DFT results

Crystal, System, Theory, Remark, "Spectral width of the emission at T = 300 K (e⁻ capture, initial q = 0) [eV]"
spurrite Ca₅Si₂O₈(CO₃), "N_O, site multiplicity 4, Wyckoff letter e, coordinates 0.26 0.7 0.21", r2SCAN with HSE06 band edges, further charges may be stable, 0.88